DFT results

r²SCAN predicts that Mn_Fe in strontium iron nickel oxide Sr2FeNiO6 [Fm-3m, No. 225] (1 out of 4) has a near-Fermi-level density of states (DOS, window half-width ≈ 0.4 eV) of 0.552 states/eV per atom and a maximum atom-resolved spin moment of 2.905 μB.